Calculated properties

HSE06 gives Hf-site In in HfO2 (hafnium oxide) (Pca21) (charge 0, spin 1/2, about C1 symmetry, nucleus: Hf with 7 O at 2.09 to 2.24 Å, 3.54 Å from the atom with the most spin) (remark: a lower, rearranged state exists; the electron may be partly the host's own; the isotropic part lacks core polarization) a ¹⁷⁷Hf isotropic hyperfine parameter a_iso of -12.0 MHz and a ¹⁷⁷Hf dipolar HFC A_dip (A∥ = A_iso + 2A_dip) of -0.38 MHz. rev-vdW-DF2 predicts that an N-atom adlayer on CoSi(100) (Co/Si-terminated) (10.3 N/nm²) (remark: this method missed its lab check on pure metals; the clean slab may be magnetic; metastable, as a structure with another adatom moved lies over 1 eV lower) has a mean adsorption energy per adsorbed N atom with respect to gaseous NH3 minus 3/2 H2, negative = exothermic of 1.06 eV. RPBE predicts that Cl on Se's site in 2H-WSe2 (P63/mmc) (2H polytype, at the measured lattice, charge +1, C3v symmetry) has a mean separation of the defect's chlorine atom from 3 neighbouring tungsten atoms of 2.475 angstrom. rev-vdW-DF2 gives the Al-terminated NiAl(100) slab with Hf substituted at one Al site 5.7 Å below the surface a Hf height above the topmost atoms of the clean surface of -5.67 angstrom, a distance of Hf from the ideal lattice position of 0.06 angstrom, a r(Hf–nearest Ni) of 2.56 angstrom, a r(Hf–nearest Al) of 2.92 angstrom, a partial charge on Hf from Bader analysis of 1.31 e and a maximum host-atom displacement of 0.13 angstrom. ωB97X-D3(BJ) gives the transition state for conversion of Ga(CH3O)2(CH3) and CH3OH into Ga(CH3O)3 and CH4 by homogeneous vapor-phase protonolysis (reaction path with 2S+1 = 1) an imaginary frequency ν‡ (absolute value) of 1428 1/cm, a Ga–H bond length (additional bond between the reactants) of 1.85 angstrom, an order of the additional gallium-hydrogen bond between the two reacting species from Mayer analysis of 0.14 and a Hirshfeld charge of the first reactant fragment of 0.01 e. HSE06 on r2SCAN geometries gives a Zn atom (bonded to 4 O; 2.68 Å from the defect) at interstitial H (charge +1; as a hydroxyl; nearest metals Zn at 2.2 Å, Zn at 2.4 Å, Zn at 2.6 Å, Zn at 2.7 Å and In at 2.8 Å) in amorphous indium-zinc oxide (1:5 In:Zn) (remark: such values missed their lab check; a learned potential made the glass; the sign means little, as η is near 1) a C_Q(⁶⁷Zn) of 13.4 MHz. r2SCAN molecular dynamics predicts that one impact of a neutral 15 eV Ar atom on adsorbate-free TiN(100) (θ = 0°, impact parameters 1.08 Å to the topmost N and 1.12 Å to Ti 0.2 Å below the top, T = 0 K, depth z positive into the slab from the highest host atom, z < 0 above it) (remark: one trajectory, not a mean) has a projectile kinetic energy at 1.3 fs of 15.03 eV, a projectile kinetic energy at 8.9 fs of 14.94 eV, a projectile kinetic energy at 16.6 fs of 14.72 eV, a projectile kinetic energy at 24.4 fs of 13.25 eV, a projectile kinetic energy at 33.3 fs of 6.79 eV and a projectile kinetic energy at 38 fs of 2.57 eV. r²SCAN predicts that an O atom (bonded to 3 In and 1 Ga; 2.36 Å from the defect) at an O vacancy holding two H (charge 0; as two H on metals; the missing O was bonded to 2 In and 2 Ga; nearest metals In at 1.9 Å, Ga at 2.1 Å, In at 2.1 Å, Ga at 2.9 Å and Ga at 3.4 Å) in amorphous indium-gallium oxide (2:1 In:Ga) (remark: not checked against measurements; a learned potential made the glass; includes a lasting rearrangement of the glass; with the core hole its sign may differ) has an O 1s XPS binding energy shift (initial-state approximation) referenced to the mean of all O sites in the defect-free film of 0.12 eV and an initial-state ΔBE(O 1s) vs. the same atom without the defect of 0.18 eV. HSE06 predicts that an extra Al atom on the Se side of free-standing Janus monolayer WSSe in the 2H phase (remark: the spin is unsure; such sites, shapes and spins missed their lab check) has a N_↑ − N_↓ (q = -1) of 0.0 μB. r2SCAN+rVV10//rev-vdW-DF2 gives the surface reaction Si3H8* → SiH3SiH2SiH2* + H* on silicon-terminated CoSi2(111) precovered with 6.3 CH2CHCH2/nm² (1.12 nm² of surface per periodic cell) (remark: the same calculation in rev-vdW-DF2 missed its lab check on clean surfaces' barriers; the surface itself rearranges; the layer rearranges into a higher form than its reference, and a lower one may exist; an adsorbed state may be short-lived; the barrier may be too high, as the path starts above the reactants' lowest state; the search may have missed a lower arrangement of the layer; a lower path may have been missed; only an estimate, as no saddle converged) an Ea of the reverse step, with the products adsorbed apart as the reference of 0.72 eV. r2SCAN ΔSCF gives Sn-site Y complexed with Sn-site K in tetragonal tin monoxide (charge 0, atom: K with 4 O at 2.61 to 2.66 Å, part of the defect) (remark: such values missed their lab check, which had only other elements) a K 2p binding energy minus that of potassium substituting for tin in charge state -1 of 0.21 eV, an initial-state contribution to the K 2p core-level shift relative to substitutional K on the Sn site in charge state -1 of 0.19 eV and a core-hole screening contribution to the K 2p binding-energy shift with respect to substitutional K_Sn with charge -1 of 0.02 eV. r2SCAN+rVV10 predicts that non-polar orthorhombic (Pbcn) HfO2 with La on 12.5% of the cation sites and compensating vacancies on 3.12% of the O sites, with the dopants filling adjacent cation planes in turn, normal to the polar phase's b axis (supercell of Hf28La4O62, σij = 0 for all components) has an average Bader charge of La of 2.16 e, an average Bader charge of Hf of 2.72 e and an average Bader charge of O of -1.37 e.